DFT results

[DFT (PBE)] SiTiN2 [No. 166]: cell length a = 2.780 Å, lattice constant c = 15.56 Å
[MACE-MPA-0 (machine-learned potential)] Mo2SSe3 [No. 156], Br at the Se position (site 2 of 3), 1 of 12 replaced (remark: doubtful: it includes the strain energy of another functional's geometry): substitution energy = 0.69 eV
[PBE+D3(BJ)] SnPb3O4 [No. 107]: crystallographic density Dx = 8.526 g/cc, avg. NN distance rNN = 2.263 Å, cell length a = 5.628 Å, lattice constant c = 9.891 Å, average distance d_avg from Pb to the 4 nearest atoms = 2.350 Å, average distance d_avg from Sn to the 4 nearest atoms = 2.211 Å
[DFT (PBE)] TlIn [No. 166], (11-20) surface plane, d_slab = 5.2 Å: D(E) averaged from about 0.2 eV below to about 0.2 eV above EF = 0.599 states/eV per atom
[DFT (PBEsol)] TaNb3C2N2 [No. 25]: D(E) averaged from about 0.4 eV below to about 0.4 eV above EF = 0.522 states/eV per atom
[SCAN] hexagonal nickel nitride, neutral N self-interstitial, in the nickel-rich limit, using a cell of 24 atoms (remark: doubtful: it includes the strain energy of another functional's geometry): formation energy E_f = 2.32 eV
[r2SCAN+rVV10] cubic zirconium nitride, (001) surface plane, d_slab = 11.4 Å: work function Φ = 2.28 eV; vs experiment: ZrN (Fm-3m): work function 3.9 eV
[r2SCAN+rVV10] CrO3 (chromium trioxide) [No. 40], N at the O position (site 3 of 3), 1 of 24 replaced: cell length a = 5.707 Å, cell parameter along the b axis = 8.269 Å, lattice constant c = 4.699 Å, mean dopant–neighbour distance over the 2 closest atoms = 1.774 Å, change in cell volume per atom = 0.938 %
[DFT (PBEsol)] HfZrN2 [No. 187]: average volume per atom = 11.6 Å³ per atom
[HSE06@PBE] SnSiO4 [No. 141], (110) surface plane, d_slab = 4.6 Å: VBM depth below vacuum = 9.16 eV
[SCAN] CaPdPb [P-62m], neutral Ca-on-Pd antisite (next to 6 Ca and 3 Pb), 27-atom cell, from the pure elements (remark: doubtful: it includes the strain energy of another functional's geometry): formation energy E_f = 1.75 eV
[DFT (PBE)] W2Mo [No. 69], (001) surface plane, d_slab = 13.5 Å: surface energy = 3.17 J m⁻²
[DFT (PBEsol)] SnGeSb4Te2Se6, ultrathin sheet: conduction band minimum below the vacuum level = 4.84 eV
[DFT (PBEsol)] MnPS3 (manganese phosphorus trisulfide), neutral P on the Mn site in a sheet, 30-atom simulation cell (remark: not the ground state): work function Φ = 4.54 eV
[DFT (PBE)] HfZrNb2O8 [No. 89]: cell length a = 5.134 Å, lattice constant c = 5.084 Å, crystallographic density Dx = 7.230 g/cc, avg. NN distance rNN = 2.015 Å, average distance d_avg from Nb to the 4 nearest atoms = 1.977 Å
[DFT (PBEsol)] fluorite-type Al2Cu [Fm-3m], neutral N interstitial, 24-atom cell, Al-rich (remark: doubtful): formation energy E_f = 0.86 eV